Compound, Symmetry, Case, Functional, "r2SCAN-BTE phonon thermal conductivity at 300 K, maximised over all directions [W/m-K]", "Average lattice thermal conductivity κ_L at 300 K without isotope scattering (Boltzmann transport equation, r2SCAN) [W/m-K]", Proportion of heat-carrying phonon scattering due to four-phonon interactions in an r2SCAN BTE calculation at 300 K [%], "κ-weighted median phonon MFP (r2SCAN, BTE, 300 K) [nm]"
Cu₂AlBS₄, "I4̄, No. 82", temperature: 300, DFT (r2SCAN), 8.32, 7.33, 10, 185.5
LaGeAsO₆, "P312, No. 149", "temperature: 300, grain: 20", DFT (r2SCAN), 11.29, 10.15, 4, 23.4